Computed values

| formula | space group | system | functional | γ_surf [J/m^2] |
|---|---|---|---|---|
| Cu2CdGeS3Se(010) surface | Cm | 11.7 Å film | r2SCAN+rVV10 | 0.8 |
| Fe3Pt(0001) surface | R-3m | 4.3 Å film | PET-OMat-S (machine-learned potential) | 2.2 |